First-principles data

With r2SCAN, we obtain for an O atom (bonded to 1 In and 3 Zn; 2.66 Å from the defect) at interstitial H (charge -1; as H on metal; nearest metals Zn at 1.6 Å, Zn at 1.8 Å, Ga at 2.8 Å, Ga at 3.0 Å and In at 3.1 Å) in a-InGaZnO4 model prepared by cooling at 3 K/ps (remark: not checked against measurements; a learned potential made the glass; usually not the lowest form at this charge; without the cell's charged background, about 0.2 eV higher per unit of positive charge; with the core hole its sign may differ) an initial-state O 1s binding-energy shift (relative to its element's mean in the defect-free film) of -0.21 eV and an initial-state O 1s binding-energy shift (relative to the same atom without the defect) of -0.44 eV.